Compound	Case	Method	½ΔP on switching, c-axis component [μC/cm2]	Average anion displacement during polarization switching, measured against the cations [angstrom]	Average effective charge carried by an anion during switching [e]
Zn-substituted wurtzite BeO (25% cation-site substitution)	unstressed, one Be36Zn12O48 SQS, uniform polarity inversion across the flat-layer hexagonal state	r2SCAN+rVV10	111.7	1.110	-1.98